Simulation summary

Compound	Space group	Case	Functional	Remark	Result
Sn2GeSe3	P3m1	+1.6% biaxial strain in the (11-20) plane, other dimensions held	MACE-MPA-0 (machine-learned potential)	doubtful	E<sub>strained</sub> − E<sub>unstrained</sub> 3.054 meV atom⁻¹; average in-plane normal stress (+ tensile, − compressive) 0.945 GPa
rhombohedral indium zinc sulfide	R3m, rhombohedral	ε<sub>biax</sub> = +0.5% in the (0001) plane	PET-OMAD-S+D3(BJ) (machine-learned potential)	-	E<sub>strained</sub> − E<sub>unstrained</sub> 0.381 meV atom⁻¹; average in-plane normal stress (+ tensile, − compressive) 0.559 GPa
Mg2Pd3Sb	P-3m1	+1.2% biaxial strain in the (0001) plane	PET-MAD-S 1.6 (machine-learned potential)	-	E<sub>strained</sub> − E<sub>unstrained</sub> 2.708 meV atom⁻¹; average in-plane normal stress (+ tensile, − compressive) 2.139 GPa
stannite copper zinc tin sulfide	-	uniaxial strain ε = -1.5% along [100]	r2SCAN	-	E<sub>strained</sub> − E<sub>unstrained</sub> 0.705 meV atom⁻¹; stress along the uniaxial loading direction (positive for tension) -0.754 GPa
strontium zirconium oxide	Pnma, orthorhombic	ε<sub>biax</sub> = +2% in the (001) plane	r²SCAN+D3(BJ)-ATM+SOC	-	E<sub>strained</sub> − E<sub>unstrained</sub> 9.546 meV atom⁻¹; average in-plane normal stress (+ tensile, − compressive) 5.425 GPa
tetragonal rutile stannic oxide	-	uniaxial strain ε = -4.5% along [110]	rigid-ion Morse (force field)	-	E<sub>strained</sub> − E<sub>unstrained</sub> 32.77 meV atom⁻¹; stress along the uniaxial loading direction (positive for tension) -20.27 GPa
Sb<sub>2</sub>Se<sub>2</sub>Te	R-3m, rhombohedral	uniaxial strain ε = -3% along [0001]	PET-OMat-S+D3(BJ) (machine-learned potential)	-	E<sub>strained</sub> − E<sub>unstrained</sub> 1.840 meV atom⁻¹; stress along the uniaxial loading direction (positive for tension) -0.725 GPa
Au<sub>2</sub>ScHgSi<sub>2</sub>	P-6m2, hexagonal	ε<sub>biax</sub> = +1.5% in the (0001) plane	r2SCAN	doubtful	E<sub>strained</sub> − E<sub>unstrained</sub> 4.444 meV atom⁻¹